Simulation summary

Q: What does DFT (r2SCAN) give for Ru on Si sites at the (211) twin boundary in C11b WSi2 (Si substitutional site, 2.5 Å off the boundary plane, 1 solute/0.85 nm²) (remark: not checked against measurements)?
A: The ΔE_seg from a substitutional site in bulk WSi2 (negative = attractive) is -1.01 eV.